r²SCAN-D4//ωB97X-D3(BJ) run on dissociative electron ionisation of an isolated W(CO)3(N2) molecule into W(CO)2(N2)⁺, neutral CO and 2 outgoing electrons (remark: not checked against measurements) finished: thermochemical onset at 0 K = 10.60 eV